1. CuInO [P1, triclinic]: r2SCAN net spin moment 0.00 μB/atom
2. MnSi2B2O8 [Pnma, orthorhombic]: PBEsol+DMFT at 600 K, paramagnetic largest equal-time local moment ⟨m_z²⟩^(1/2) from dynamical mean-field theory (DMFT) 4.91 μB, largest long-time local moment (z component, paramagnetic DMFT) 4.90 μB, paramagnetic DFT+DMFT gap 6.5 eV
3. Sr2AlS3 [Pc, monoclinic]: r2SCAN net spin moment 0.00 μB/atom
4. V3Fe3Sn4 [Cm, monoclinic]: r2SCAN V/N 17.8 Å³/atom
5. Y6CrGe [P21/m, monoclinic]: r2SCAN ΔH_f -0.21 eV atom⁻¹
6. NiTi4N3 [P63/mmc, hexagonal]: r2SCAN bulk modulus 234 GPa
7. HfWRu [P4mm]: r2SCAN V/N 16.6 Å³/atom
8. LaFeF6 [P21/m, monoclinic]: r2SCAN+U ΔH_f -3.54 eV atom⁻¹
9. Bi2Fe3O7(1 1 -1) slab [P21, monoclinic]: r2SCAN+rVV10 surface formation energy 0.88 J/m^2
10. perovskite KTaO3(1 0 0) slab: PBEsol surface formation energy 0.86 J/m^2
11. HfFeCu2 [P-1, triclinic]: r2SCAN net spin moment 0.00 μB/atom
12. CsRbO [R-3m, rhombohedral]: r2SCAN theoretical density 4.11 g/cm^3, energy above the lowest-energy combination of other phases 21 meV atom⁻¹, atomization energy per atom 2.49 eV atom⁻¹